Computed values

With PBE+D3(BJ), we obtain for MgZn₃O₄ [Cm] (under uniaxial strain of +1% in the [001] direction) a hole mass (harmonic mean over directions) of 0.653 m_e.

Calculations on Al₃PAs₂ [Imm2] with GGA-PBEsol yield a hole mass (harmonic mean over directions) of 0.271 m_e, a shear modulus (Hill average) of 41.45 GPa, a Young's modulus (Hill average) of 105.4 GPa, a Poisson's ratio (Hill average) of 0.272 and a Vickers hardness (empirical estimate) of 6.259 GPa.